Simulation summary

Q: What does DFT-r2SCAN give for orthorhombic B2NP (Pmc2_1) (+1.2% biaxial strain in the (001) plane)?
A: The longest distance from P to its first shell of neighbours is 1.976 Å and the strain normal to the (001) plane is -0.152 %.

Task: estimate the DFT-HSE06 result for orthorhombic CdP2 (+1.2% biaxial strain in the (001) plane).
Answer: longest distance from P to its first shell of neighbours 2.209 Å and strain normal to the (001) plane -1.123 %

Q: What does r²SCAN+D3(BJ) give for monoclinic P (P2/m) (+0.5% uniaxial strain along [010])?
A: The longest distance from P to its first shell of neighbours is 2.248 Å and the mean transverse strain is -0.193 %.

Task: estimate the DFT-r2SCAN result for monoclinic NbP2 (C2/m) (+1.2% uniaxial strain along [010]).
Answer: longest distance from P to its first shell of neighbours 2.911 Å and mean transverse strain -0.216 %

Q: What does DFT-HSE06 give for KRbMg3GeP4 (P2) (-2.4% uniaxial strain along [001])?
A: The longest distance from P to its first shell of neighbours is 2.674 Å and the mean transverse strain is 0.610 %.

Task: estimate the DFT-r2SCAN result for InGaAl3P5 (Imm2).
Answer: longest distance from P to its first shell of neighbours 2.522 Å

Task: estimate the DFT-r2SCAN result for orthorhombic AlBNP (Pmc2_1).
Answer: longest distance from P to its first shell of neighbours 2.021 Å

Q: What does DFT-HSE06 give for orthorhombic AlB2P2As (Imm2) (+1% biaxial strain in the (100) plane)?
A: The longest distance from P to its first shell of neighbours is 2.058 Å and the strain normal to the (100) plane is -0.352 %.

Task: estimate the DFT-r2SCAN result for orthorhombic SnCdPAs (I2_12_12_1) (-2% biaxial strain in the (100) plane).
Answer: longest distance from P to its first shell of neighbours 2.567 Å and strain normal to the (100) plane 2.265 %

Task: estimate the DFT-r2SCAN result for orthorhombic Al2PAs (Pmc2_1).
Answer: longest distance from P to its first shell of neighbours 2.383 Å

Task: estimate the DFT-r2SCAN result for alpha-HfBaP2O8 (-1.5% uniaxial strain along [001]).
Answer: longest distance from P to its first shell of neighbours 1.552 Å and mean transverse strain 0.431 %

Q: What does DFT-r2SCAN give for monoclinic WP2 (C2/m) (+3% biaxial strain in the (100) plane)?
A: The longest distance from P to its first shell of neighbours is 2.774 Å and the strain normal to the (100) plane is -1.619 %.

Q: What does DFT-r2SCAN give for orthorhombic AlGa2NP2 (Imm2)?
A: The longest distance from P to its first shell of neighbours is 2.322 Å.

Q: What does DFT-HSE06 give for orthorhombic AlIn3P2As2 (Amm2) (+1% uniaxial strain along [001])?
A: The longest distance from P to its first shell of neighbours is 2.595 Å and the mean transverse strain is -0.337 %.

Task: estimate the DFT-PBEsol result for orthorhombic B3N2P (Imm2) (+3.6% biaxial strain in the (100) plane).
Answer: longest distance from P to its first shell of neighbours 1.978 Å and strain normal to the (100) plane -0.873 %

Q: What does DFT-HSE06 give for orthorhombic Zn3MgNa2K2P4 (Fmm2) (+1% uniaxial strain along [100])?
A: The longest distance from P to its first shell of neighbours is 2.581 Å and the mean transverse strain is -0.339 %.

Task: estimate the HSE06+D3 result for YPSe4 (P-1).
Answer: longest distance from P to its first shell of neighbours 2.217 Å

Q: What does DFT-r2SCAN give for orthorhombic Al4P2AsSb (Amm2) (-1.5% biaxial strain in the (001) plane)?
A: The longest distance from P to its first shell of neighbours is 2.430 Å and the strain normal to the (001) plane is 1.404 %.

Q: What does DFT-r2SCAN give for MoP2 (C2/m) (at 6 GPa)?
A: The longest distance from P to its first shell of neighbours is 2.730 Å and the change in volume is -3.015 %.

Q: What does DFT-r2SCAN give for orthorhombic Al5P2As2Sb (Imm2)?
A: The longest distance from P to its first shell of neighbours is 2.407 Å.

Task: estimate the DFT-r2SCAN result for B3NP2 (Imm2).
Answer: longest distance from P to its first shell of neighbours 1.970 Å

Task: estimate the DFT-r2SCAN result for Li3PSe4 (Pmn21) (at 3 GPa).
Answer: longest distance from P to its first shell of neighbours 2.199 Å and change in volume -8.481 %

Q: What does r²SCAN+D3(BJ) give for monoclinic POFCl2 (P2_1/c) (at 6 GPa)?
A: The longest distance from P to its first shell of neighbours is 1.528 Å and the change in volume is -22.62 %.

Q: What does DFT-r2SCAN give for orthorhombic Nb4AsP3 (Pmm2) (-3% biaxial strain in the (001) plane)?
A: The longest distance from P to its first shell of neighbours is 2.531 Å and the strain normal to the (001) plane is 3.060 %.